## Ca2Mg2Cu (space group Cmc21)
r²SCAN results
imaginary dielectric function ε2 (interband only) at 3 eV: 3.8
imaginary dielectric function ε2 (interband only) at 5 eV: 2.6

## As8Se9 (space group R-3m)
r2SCAN+rVV10 results
imaginary dielectric function ε2 (interband only) at 3 eV: 29
imaginary dielectric function ε2 (interband only) at 5 eV: 4.6

## MnP-type CoP
r²SCAN results
imaginary dielectric function ε2 (interband only) at 3 eV: 11
imaginary dielectric function ε2 (interband only) at 5 eV: 14

## ZnPtPdBa (space group R3m, no. 160)
r²SCAN results
imaginary dielectric function ε2 (interband only) at 0.5 eV: 59
imaginary dielectric function ε2 (interband only) at 0.75 eV: 32
imaginary dielectric function ε2 (interband only) at 1 eV: 15
imaginary dielectric function ε2 (interband only) at 1.25 eV: 14
imaginary dielectric function ε2 (interband only) at 1.5 eV: 12
imaginary dielectric function ε2 (interband only) at 2 eV: 8.1

## Ag4Mg3Ca (space group P4/mmm, no. 123)
r²SCAN results
imaginary dielectric function ε2 (interband only) at 3 eV: 2.3
imaginary dielectric function ε2 (interband only) at 5 eV: 2.7

## HfGe (space group Cmcm)
r²SCAN results
imaginary dielectric function ε2 (interband only) at 3 eV: 14
imaginary dielectric function ε2 (interband only) at 5 eV: 14

## AuAgCu (space group C2/m, no. 12)
r²SCAN results
imaginary dielectric function ε2 (interband only) at 3 eV: 6.0
imaginary dielectric function ε2 (interband only) at 5 eV: 4.5

## YSbOSe2 (space group P4/nmm)
r2SCAN+rVV10 results
imaginary dielectric function ε2 (interband only) at 0.5 eV: 27
imaginary dielectric function ε2 (interband only) at 0.75 eV: 27
imaginary dielectric function ε2 (interband only) at 1 eV: 39
imaginary dielectric function ε2 (interband only) at 1.25 eV: 50
imaginary dielectric function ε2 (interband only) at 1.5 eV: 16
imaginary dielectric function ε2 (interband only) at 2 eV: 6.4

## Zn6Ca5 (space group Cmmm, no. 65)
r²SCAN results
imaginary dielectric function ε2 (interband only) at 3 eV: 3.2
imaginary dielectric function ε2 (interband only) at 5 eV: 3.9

## TbAsSe (space group Pnma, no. 62)
r²SCAN results
imaginary dielectric function ε2 (interband only) at 3 eV: 6.8
imaginary dielectric function ε2 (interband only) at 5 eV: 10

## AgIr2Y2 (space group Immm, no. 71)
r²SCAN results
imaginary dielectric function ε2 (interband only) at 3 eV: 17
imaginary dielectric function ε2 (interband only) at 5 eV: 7.0

## ZnCo4Hf (space group F-43m, no. 216)
r²SCAN results
imaginary dielectric function ε2 (interband only) at 0.5 eV: 85
imaginary dielectric function ε2 (interband only) at 0.75 eV: 81
imaginary dielectric function ε2 (interband only) at 1 eV: 56
imaginary dielectric function ε2 (interband only) at 1.25 eV: 37
imaginary dielectric function ε2 (interband only) at 1.5 eV: 23
imaginary dielectric function ε2 (interband only) at 2 eV: 22

## AgTi4C3 (space group P63/mmc, no. 194)
r²SCAN results
imaginary dielectric function ε2 (interband only) at 0.5 eV: 65
imaginary dielectric function ε2 (interband only) at 0.75 eV: 38
imaginary dielectric function ε2 (interband only) at 1 eV: 46
imaginary dielectric function ε2 (interband only) at 1.25 eV: 32
imaginary dielectric function ε2 (interband only) at 1.5 eV: 23
imaginary dielectric function ε2 (interband only) at 2 eV: 16

## Zn2Cu6Pd (space group C2/m, no. 12)
r²SCAN results
imaginary dielectric function ε2 (interband only) at 0.5 eV: 76
imaginary dielectric function ε2 (interband only) at 0.75 eV: 32
imaginary dielectric function ε2 (interband only) at 1 eV: 15
imaginary dielectric function ε2 (interband only) at 1.25 eV: 6.9
imaginary dielectric function ε2 (interband only) at 1.5 eV: 4.1
imaginary dielectric function ε2 (interband only) at 2 eV: 5.0

## AlGaCuHf (space group Pmmm, no. 47)
r²SCAN results
imaginary dielectric function ε2 (interband only) at 0.5 eV: 20
imaginary dielectric function ε2 (interband only) at 0.75 eV: 20
imaginary dielectric function ε2 (interband only) at 1 eV: 21
imaginary dielectric function ε2 (interband only) at 1.25 eV: 19
imaginary dielectric function ε2 (interband only) at 1.5 eV: 17
imaginary dielectric function ε2 (interband only) at 2 eV: 17

## In3Au6Ca2 (space group Cmmm, no. 65)
r²SCAN results
imaginary dielectric function ε2 (interband only) at 0.5 eV: 97
imaginary dielectric function ε2 (interband only) at 0.75 eV: 53
imaginary dielectric function ε2 (interband only) at 1 eV: 39
imaginary dielectric function ε2 (interband only) at 1.25 eV: 30
imaginary dielectric function ε2 (interband only) at 1.5 eV: 25
imaginary dielectric function ε2 (interband only) at 2 eV: 13